Simulation summary

Q: What does DFT-PBE give for L12 FePd3 (Pm-3m, #221) (+1.2% (001) biaxial strain)?
A: The net magnetization is 1.07 μB/atom.
Experimentally, unstrained FePd3 (Cu3Au type, Pm-3m) has a saturation moment per atom of 1.06 μB (300 K).

Q: What does PW91 give for Cd4SSeTe2 (P2/m)?
A: The calculated band-gap energy is 0.00 eV.

Q: What does DFT-r2SCAN give for AgPt3 (Cmmm, #65) (uniaxial strain ∥ [001]: -1.5%) (remark: doubtful)?
A: The average Fermi velocity is 5.060 10⁵ m/s.

Task: estimate the DFT-PBEsol result for Ni4Si3Ge (Pm) (-2.4% biaxial strain in the (010) plane).
Answer: cell parameter a 5.056 Å, b lattice parameter 3.465 Å, lattice constant c 5.450 Å, density ρ 6.810 g/cm^3, mean nearest-neighbour (NN) spacing 2.270 Å and shortest Ge–X distance (X in the first shell) 2.313 Å

Task: estimate the DFT-PBEsol result for MgCu2ZnO4 (Pm).
Answer: net magnetization 0.07 μB/atom

Task: estimate the DFT-PBEsol result for Ta2CaBaO6 (P4/mmm, #123) (at p = 10 GPa).
Answer: atomic volume 12.5 A^3/atom

Q: What does DFT-PBEsol give for an ultrathin sheet of PtSSe (ε_biax = -1% in plane)?
A: The ΔE vs. the undeformed cell is 2.680 meV atom⁻¹ and the average in-plane stress (tensile positive) is -1.024 N/m.

Task: estimate the DFT-PBE result for TaN (Fm-3m, #225) (using the ZrN cell parameters).
Answer: mean nearest-neighbour (NN) spacing 2.298 Å and mean bond length between the Ta site and its 6 nearest neighbours 2.298 Å